DFT results

- amorphous SiO$_2$ with 4.1 Si-CH$_3$ groups/nm², aniline adsorbed, cell footprint 1.45 nm², gas pressure set to 10 Pa: transition-state theory on rev-vdW-DF2//r2SCAN+rVV10 (remark: not checked against measurements; one patch of a glass that a learned potential made; the slab may have a lower form) log10 θ$_{mol}$,eq (fractional, non-reactive) at 250 °C -6.3